Li2ZnTi3O8 [P213], -1.6% biaxial strain in the (001) plane
functional: r2SCAN50
calculated band gap E_g: 8.43 eV

TiSn2PtS8 [Cm], at 4 GPa
functional: HSE
calculated band gap E_g: 0.00 eV

CsRbMgI4 [Cmmm]
functional: HSE
calculated band gap E_g: 3.57 eV

SrGaBO4 [Pnma]
functional: B3LYP
calculated band gap E_g: 5.74 eV

MnAl [Pm-3m], +0.5% biaxial strain in the (110) plane
functional: LDA
calculated band gap E_g: 0.00 eV

ZnN [F-43m]
functional: rMS-RPBEl
calculated band gap E_g: 0.00 eV

ordered SbGaSe1.5Te1.5 [P2/m]
functional: HSE06+D3(BJ)
calculated band gap E_g: 0.00 eV

W2N [P-31m], on the lattice of Cr2N
functional: LDA
calculated band gap E_g: 0.00 eV

Cd5Hg3S8 [P3m1], +0.8% biaxial strain in the (11-20) plane
functional: HSE
calculated band gap E_g: 1.19 eV

Pb2TiSnO6 [P4/mmm]
functional: HSE
calculated band gap E_g: 3.07 eV

CSe2 [Pa-3]
functional: rev-vdW-DF2
calculated band gap E_g: 2.26 eV

YRh2B2C [I4/mmm]
functional: r²SCAN
calculated band gap E_g: 0.00 eV